| formula | symmetry | method | remark | result |
|---|---|---|---|---|
| trigonal Cd2Mg2SSe3 | P3m1, no. 156 | PBEsol | doubtful | static dielectric constant κ 8.7 |
| monoclinic BaLaF5 | C2/c, no. 15 | HSE06 | - | ΔEf -4.21 eV per atom |